Simulation summary

crystal  symmetry  case  method  remark  substitution energy [eV]
Sr3SiO5  P4/ncc  Rb substituting for Sr (6-fold site), 1 in 12  MACE-MPA-0+D3(BJ) (machine-learned potential)  -  3.38
titanium tantalum silicide TiTaSi  P31m  arsenic substitutional on silicon (6-fold site), 1 out of 9  hybrid DFT (HSE06)  -  0.05
trinickel carbide  R-3c  silicon substitutional on carbon, 1 out of 8  rev-vdW-DF2  doubtful: it includes the strain energy of another functional's geometry  0.55
monoclinic yttrium sesquioxide  C2/m  scandium substitutional on yttrium (site 1 of 3), 1 out of 18  DFT-LDA  doubtful: it includes the strain energy of another functional's geometry  0.45
Sr10Si10O  C2/m  Ca substituting for Sr (14-fold site), 1 in 20  DFT (PBEsol)  -  -0.50
yttrium oxytungstate  P42/mnm  strontium substitutional on yttrium, 1 out of 8  WC  doubtful: it includes the strain energy of another functional's geometry  3.91
stannite copper cadmium germanium selenide  I-42m  zinc substitutional on copper, 1 out of 8  DFT (PBEsol)  -  -0.17
intermetallic NbFeNiGa  I-4m2  zinc substitutional on iron, 1 out of 8  PET-OMat-S (machine-learned potential)  -  0.58
yttrium scandium indium nitride Y2Sc3In3N8  C2/m  germanium substitutional on nitrogen (site 3 of 5), 1 out of 16  DFT-LDA  doubtful: it includes the strain energy of another functional's geometry  6.01
zirconium titanium molybdenum silicide ZrTiMo2Si4  Pmm2  tantalum substitutional on zirconium, 1 out of 4  DFT (PBEsol)  -  0.13
iridium indium oxide IrIn8O8  I4/mmm  lead substitutional on indium (site 2 of 2), 1 out of 16  hybrid DFT (HSE06)  doubtful: it includes the strain energy of another functional's geometry  -0.14
CrRh3  Pm-3m  Mo substituting for Cr, 1 in 8  PET-OMat-S (machine-learned potential)  -  -0.41
calcium iridium oxide Ca4IrO6  R-3c  fluorine substitutional on oxygen, 1 out of 24  DFT-LDA  doubtful: it includes the strain energy of another functional's geometry  -0.80
magnesium mercury zinc selenide MgHg2Zn2Se5  I-4m2  cadmium substitutional on magnesium, 1 out of 5  PET-MAD-S 1.6 (machine-learned potential)  -  1.39
thortveitite-type indium digermanate  -  copper substitutional on germanium, 1 out of 6  SevenNet-l3i5 (machine-learned potential)  -  5.73
HfNb3CN2  C2  B substituting for C, 1 in 5  hybrid DFT (HSE06)  -  0.56
lead zinc sulfide PbZn3S4  P-43m  lithium substitutional on zinc, 1 out of 12  DFT (r2SCAN)  -  -0.98
B2 MnPd  -  silicon substitutional on palladium, 1 out of 16  DFT (r2SCAN)  -  1.10
CuInO6Si2  R3  silver substitutional on copper, 1 out of 4  WC  doubtful: it includes the strain energy of another functional's geometry  0.75
calcium palladium antimonide Ca6PdSb2  P-62m  arsenic substitutional on antimony, 1 out of 6  rMS-RPBEl  doubtful: it includes the strain energy of another functional's geometry  -0.12
lanthanum copper tin sulfide La3CuSnS7  P63  zinc substitutional on copper, 1 out of 4  DFT (r2SCAN)  -  0.59
MoSTe3W  P3m1  antimony substitutional on sulfur (next to 3 Mo), 1 out of 6  hybrid DFT (HSE06)  doubtful: it includes the strain energy of another functional's geometry  1.66
Pb7STe6  C2/m  tin substitutional on lead (site 4 of 4), 1 out of 21  DFT-LDA  doubtful: it includes the strain energy of another functional's geometry  0.16
Cd7ZnSeTe7  Cm  S substituting for Te (site 3 of 7), 1 in 21  hybrid DFT (HSE06)  doubtful: it includes the strain energy of another functional's geometry  -0.19
lead tin sulfide Pb3SnS4  Pm  bismuth substitutional on tin, 1 out of 4  vdW-DF2  doubtful: it includes the strain energy of another functional's geometry  1.00
cesium lead arsenide CsPbAs  Cm  potassium substitutional on cesium, 1 out of 12  hybrid DFT (HSE06)  doubtful: it includes the strain energy of another functional's geometry  0.05
intermetallic IrPd3Al4  R3  indium substitutional on aluminum (next to 6 Al, 2 Ir and 5 Pd), 1 out of 16  PET-OMat-S (machine-learned potential)  -  1.43
indium aluminum arsenide InAl2As3  Cc  lead substitutional on aluminum (site 1 of 2), 1 out of 12  PET-OMat-S (machine-learned potential)  -  1.64
B2Na2Se7  P-1  strontium substitutional on sodium, 1 out of 8  DFT (r2SCAN)  -  -1.28
intermetallic LaZnGa3  I4mm  aluminum substitutional on gallium (5-fold site), 1 out of 15  WC  doubtful: it includes the strain energy of another functional's geometry  0.26
tin bismuth tantalum oxide Sn2BiTaO6  R3  antimony substitutional on tin (site 2 of 2), 1 out of 8  DFT (r2SCAN)  doubtful: it includes the strain energy of another functional's geometry  1.99
orthorhombic MgSiN2  Pna21  Sn substituting for Si, 1 in 8  MACE-MPA-0+D3(BJ) (machine-learned potential)  -  4.01